At the PBEsol level, monoclinic ordered SnS$_{0.375}$Se$_{0.625}$ (#12) (remark: doubtful: it includes the strain energy of another functional's geometry) shows a formation energy of -0.45 eV per atom.
At the PBE level, monoclinic NiCoSi$_{2}$ (#4) (-3.6% uniaxial strain along [100]) shows a density of states within about 0.2 eV of the Fermi level of 0.386 states/eV per atom.
At the PBEsol level, a sheet of As2S3 (+1% uniaxial strain in its plane, at right angles to a shortest lattice vector) shows an ionization energy of 5.63 eV.
At the PBEsol level, tetragonal ordered Ba$_{0.5}$Sr$_{0.5}$HfO$_{3}$ (#123) (+1.6% biaxial strain in the (110) plane, other dimensions held) (remark: doubtful) shows a hole mass (harmonic mean over directions) of 1.211 m_e.
At the PBEsol level, hexagonal Ga$_{2}$CuInO$_{4}$ (#187) (+3.38% shear strain between [0001] and [11-20]) shows an energy relative to the unstrained cell of 1.555 meV/atom and a shear stress of 1.256 GPa.
At the PBE+D3(BJ) level, Ga5Al3S8 (P3m1) shows a density of 3.333 g/cm³, a mean distance to the nearest neighbour of 2.329 Å, a lattice constant a of 3.570 Å, a lattice constant c of 30.96 Å and a mean distance from the S site to its 3 nearest neighbours of 2.329 Å.
According to r2SCAN, InGaAlP3 (Imm2) has a hole mass (harmonic mean over directions) of 0.265 m_e.
According to LDA, a 2D sheet of CdCl$_{2}$ has an ionization energy of 8.15 eV.